First-principles data

According to PBEsol, LaSbIn2O6 (P-3m1) (at 3 GPa) has a calculated smallest direct gap of 2.308 eV.
At the HSE06+D3(BJ) level, a 2D sheet of GaSe shows a calculated smallest direct gap of 2.782 eV.
According to PBEsol0, BaTiO₃ (C222₁, No. 20) has a calculated smallest direct gap of 4.338 eV. Experimentally, BaTiO3 (tetragonal, P4mm) has a smallest direct gap of 3.05 eV (single crystal, 298 K, from k^2 extrapolation, optical absorption edge).
At the PBE0@PBE level, Si₂GeO₆ (C222, No. 21) shows a calculated smallest direct gap of 7.424 eV.
According to HSE06@PBE, InAl2SbAs2 (Imm2) has a calculated smallest direct gap of 0.908 eV.
According to HSE06+D3(BJ), a sheet of Al2NCl (+3% biaxial strain in its plane) has a calculated smallest direct gap of 3.711 eV.
At the PBE0@PBE level, BaSrCaMgSi₂O₈ (P3m1, No. 156) (+3% strain applied along the [0001] axis) shows a calculated smallest direct gap of 7.081 eV.
At the PBEsol+U level, Pb₂SnTiO₆ (I4mm, No. 107) shows a calculated smallest direct gap of 2.159 eV.
At the r²SCAN level, LiAgAu₂Br₈ (P-1, No. 2) shows a calculated smallest direct gap of 0.690 eV.
At the PBE level, spinel CdIn₂O₄ shows a calculated smallest direct gap of 0.990 eV.
At the PBE0 level, In₃AsSb₂ (I-4m2, No. 119) (remark: doubtful: the run may have ended in a false, metastable or unconverged electronic or spin state) shows a calculated smallest direct gap of 0.328 eV.
At the PBE level, ZrGeN₂ (R-3m, No. 166) (remark: doubtful: the gap is so narrow that the bands may be crossed or inverted) shows a calculated smallest direct gap of 1.107 eV.
According to HSE06@PBE, a sheet of Ge2SSe (-1% biaxial strain in its plane) has a calculated smallest direct gap of 1.976 eV.
At the GW (G₀W₀@PBE) level, B1 NaCl (+1.5% strain applied along the [111] axis) shows a calculated smallest direct gap of 8.063 eV. As measured, unstrained NaCl (NaCl type, Fm-3m) has a band gap of 8.5 eV.
According to r²SCAN, SnSiO4 (C2/m) has a calculated smallest direct gap of 3.356 eV.
At the PBEsol level, ordered Cd₀.₅Zn₀.₅Te (P-4m2, No. 115) (biaxially strained by +2.4% in the (110) plane, cell otherwise fixed) shows a calculated smallest direct gap of 0.609 eV.